Computed values

Crystal & Space group & Method & Remark & Result \\
\hline
AgAuN$_4$Te$_2$ & P-1 & rVV10 & doubtful & hole conductivity effective mass (directional harmonic mean) 2.170 m0 \\
AgSO$_3$ & P2$_1$/m & DFT (PBEsol) & - & hole conductivity effective mass (directional harmonic mean) 1.357 m0; Voigt–Reuss–Hill shear modulus 18.06 GPa; Young's modulus E in the Hill approximation 48.46 GPa; Voigt-Reuss-Hill Poisson ratio ν$_{VRH}$ 0.341; polycrystalline P-wave velocity 3.867 km s⁻¹ \\
Ba$_2$CaSnSe$_4$ & P2/m & DFT (PBEsol) & doubtful & hole conductivity effective mass (directional harmonic mean) 0.540 m0 \\
SiGe3Te4I4 & P1 & r2SCAN+D3(BJ) & - & hole conductivity effective mass (directional harmonic mean) 0.241 m0; maximum phonon frequency at Γ (simulation cell) 404.9 1/cm; enthalpy of mixing ΔH$_{mix}$ from the C2/m end members SiTeI and GeTeI 0.763 meV atom⁻¹ \\
Be$_2$Cd$_2$SeTe$_3$ & Fmm2 & DFT (PBEsol) & - & hole conductivity effective mass (directional harmonic mean) 0.241 m0; Voigt–Reuss–Hill shear modulus 23.15 GPa; Young's modulus E in the Hill approximation 60.57 GPa; Voigt-Reuss-Hill Poisson ratio ν$_{VRH}$ 0.308; polycrystalline P-wave velocity 3.868 km s⁻¹ \\
RbSnS$_2$F & P2$_1$/m & DFT (r2SCAN) & doubtful & hole conductivity effective mass (directional harmonic mean) 2.582 m0 \\
Rb$_2$SrSe$_2$O$_8$ & R-3m & WC & doubtful & hole conductivity effective mass (directional harmonic mean) 3.294 m0 \\
Pb$_8$SSe$_3$Te$_4$ & R-3m & GAM & - & hole conductivity effective mass (directional harmonic mean) 0.177 m0 \\
Li$_2$N$_3$Br & P4/mbm & DFT (PBEsol) & doubtful & hole conductivity effective mass (directional harmonic mean) 0.930 m0 \\
CaIn2Cl4 & C2/m & rVV10 & - & hole conductivity effective mass (directional harmonic mean) 1.139 m0; Voigt–Reuss–Hill shear modulus 8.53 GPa; Young's modulus E in the Hill approximation 20.75 GPa; Voigt-Reuss-Hill Poisson ratio ν$_{VRH}$ 0.216 \\
Sr$_3$BSbO$_3$ & P6$_3$/mmc & DFT (r2SCAN) & doubtful & hole conductivity effective mass (directional harmonic mean) 0.935 m0 \\
B$_4$AsP$_3$ & Cm & mBJ & - & hole conductivity effective mass (directional harmonic mean) 0.376 m0 \\
ZrP2O6F2 & P-3m1 & DFT (LDA) & doubtful & hole conductivity effective mass (directional harmonic mean) 2.023 m0 \\
BiTaSe$_4$ & I4$_1$/a & DFT (PBEsol) & - & hole conductivity effective mass (directional harmonic mean) 0.455 m0 \\
CsRbTe & P4$_2$/mmc & TASK & - & hole conductivity effective mass (directional harmonic mean) 2.360 m0 \\
SnPbSi$_2$O$_8$ & P2/m & SOGGA & - & hole conductivity effective mass (directional harmonic mean) 1.467 m0 \\
Li$_9$NTe$_3$ & Pm-3m & TASK & - & hole conductivity effective mass (directional harmonic mean) 0.656 m0 \\
Y$_4$N$_2$Br$_3$Cl$_3$ & Cm & r2SCAN+D3(BJ)-ATM & - & hole conductivity effective mass (directional harmonic mean) 2.654 m0; enthalpy of mixing ΔH$_{mix}$ from the C2/m end members Y$_2$NCl$_3$ and Y$_2$NBr$_3$ 0.810 meV atom⁻¹ \\
Cu$_2$HgSiS$_4$ & Pc & N12 & - & hole conductivity effective mass (directional harmonic mean) 0.656 m0 \\
YPb$_2$NbO$_6$ & C2/m & DFT (LDA) & - & hole conductivity effective mass (directional harmonic mean) 0.719 m0 \\
SnTiO$_3$ & P2$_1$/m & SCAN & - & hole conductivity effective mass (directional harmonic mean) 1.294 m0 \\
AuBSe$_2$ & I-42d & DFT (PBEsol) & doubtful & hole conductivity effective mass (directional harmonic mean) 0.210 m0 \\
Ca$_4$Po$_3$S & Pm-3m & MGGAC & - & hole conductivity effective mass (directional harmonic mean) 0.351 m0 \\
SrBePH & P3m1 & HLE17 & - & hole conductivity effective mass (directional harmonic mean) 3.275 m0 \\